Computed values

crystal  space group  method  remark  result
GaAlSe5  I-4, tetragonal  DFT-HSE06  doubtful  me* 0.56 m_e
V2LuLaO8  I-4m2, tetragonal  DFT-PBEsol  -  cell volume per atom 13.8 Å3/atom